Computed values

Q: What does r2SCAN+D3(BJ)-ATM give for the (100) surface of CaZrV2O8 (I-4m2) (3.5 Å film)?
A: The calculated smallest valence-to-conduction band gap at the same k-point is 3.129 eV.

Task: estimate the r2SCAN+SOC result for a neutral Ar interstitial in Mg3Sc4Ru (P4/mmm) (32-atom cell, from the pure elements) (remark: doubtful: it includes the strain energy of another functional's geometry).
Answer: defect formation enthalpy ΔH_f 5.23 eV

Q: What does hybrid DFT (HSE06) give for a substitutional Cl impurity at the O site (1-fold site) in BaO8S2Sr (P-3m1) (1/24 substitution) (remark: doubtful: it includes the strain energy of another functional's geometry)?
A: The substitution energy is 3.11 eV.

Q: What does HISS give for the (100) surface of Ag2CuSnTe4 (I-42m) (6.1 Å film)?
A: The work function φ is 5.58 eV.

Q: What does r2SCAN+D3(BJ) give for a neutral Cu vacancy in Cu6NbO8 (Fm-3m) (30-atom cell, from the pure elements) (remark: doubtful: it includes the strain energy of another functional's geometry)?
A: The defect formation enthalpy ΔH_f is -0.09 eV.

Task: estimate the hybrid DFT (HSE06) result for BaBS3 (P1).
Answer: calculated widest gap in the density of states around E_F 2.728 eV and calculated electronic gap between occupied and empty levels 2.728 eV

Q: What does hybrid DFT (HSE06) give for a neutral vacancy on the O sublattice (site 5 of 5) in Cu8O7 (I-4m2) (30-atom supercell, Cu-rich conditions) (remark: doubtful: it includes the strain energy of another functional's geometry)?
A: The defect formation enthalpy ΔH_f is 0.04 eV.

Q: What does DFT-PBEsol give for Al3CuNd(100) surface (I4mm) (6.3 Å thick film)?
A: The net magnetic moment μ is 0.75 Bohr magnetons per atom.